DFT results

When an ordered monolayer of the aminosilane C6H17NSi (O-H* + R-SiMe2(NMe2) → O-SiMe2R* + HNMe2, R = ethyl) on (0001) face of α-quartz (SiO2) carrying 9.7 geminal silanol groups per square nanometre is calculated with optB88-vdW on rev-vdW-DF2 geometries (remark: not checked against measurements; a small difference, which magnifies errors), the reaction energy per added molecule (on going from 1.95 to 2.44 per nm², negative if favourable) is -0.9 eV and the reaction energy per added molecule (on going from 2.44 to 3.25 per nm², negative if favourable) is 0.5 eV.